Calculated properties

slab model of the monoclinic ZrO₂ (111) surface (P21/c, free-standing, 6 cation layers), bare, doped with 1 Si for Zr per 49 Å² cell, dopants in the outermost cation layer | PBEsol on r2SCAN+rVV10 geometries (remark: the same calculation in r2SCAN+rVV10 missed its lab check) | segregation energy from the film's middle (negative if favorable) -1.614 eV per Si
a free-standing (010) film of 6 cation layers cut from polar orthorhombic (Pca21) HfO2, polar axis c, 2×1 cell, bare, doped with 1 Si for Hf per 53 Å² cell, dopants in the outermost cation layer at the face with the higher vacuum level before doping | PBEsol on r2SCAN+rVV10 geometries (remark: the same calculation in r2SCAN+rVV10 missed its lab check) | segregation energy from the film's middle (negative if favorable) -1.249 eV per Si